Q: What does r2SCAN give for monoclinic Ca3PtZn3 (#12)?
A: The mean Bader basin volume (Ca) is 15.8 Å³, the mean Bader basin volume (Pt) is 31.3 Å³ and the mean Bader basin volume (Zn) is 28.6 Å³.

Q: What does r2SCAN give for WFe6Al5 (Cmmm)?
A: The mean Bader basin volume (W) is 15.8 Å³, the mean Bader basin volume (Fe) is 16.7 Å³ and the mean Bader basin volume (Al) is 6.1 Å³.